DFT results

crystal  case  functional  remark  mean adsorption energy per N atom (N taken from gaseous NH3 minus 3/2 H2, negative if exothermic) [eV]
layer of atomic N on the Al-terminated θ-CuAl2(001) surface  5.5 × 10¹⁴ N atoms/cm²  BEEF-vdW on rescaled rev-vdW-DF2 geometries  the same calculation in rev-vdW-DF2 missed its lab check on pure metals  -0.65
layer of atomic N on the Ni/Si-terminated NiSi(111) surface  axes b < a < c, 10.4 N atoms/nm²  RPBE on rescaled rev-vdW-DF2 geometries  the same calculation in rev-vdW-DF2 missed its lab check on pure metals  0.58
a layer of atomic N on the Ir(111) surface  10.3 N atoms/nm²  r2SCAN+rVV10 on rescaled rev-vdW-DF2 geometries  the same calculation in rev-vdW-DF2 missed its lab check on pure metals; metastable, as a structure with two adatoms bonded lies lower  1.35
layer of atomic N on the W(110) surface  5.3 × 10¹⁴ N atoms/cm²  rev-vdW-DF2  this method missed its lab check on pure metals  -1.07